| Crystal | Symmetry | Case | Functional | Debye temperature from elastic constants [K] |
|---|---|---|---|---|
| monoclinic ordered In0.375Ga0.625P0.875Sb0.125 | Pm | - | PET-OMat-S (machine-learned potential) | 315.9 |
| tetragonal vanadium monosulfide | I41md | using the NbS cell parameters | r²SCAN | 495.0 |
| orthorhombic W2Co3PtNi2 | Pmm2 | - | r²SCAN | 408.6 |
| orthorhombic Zr3Se | Cmcm | - | r²SCAN | 338.1 |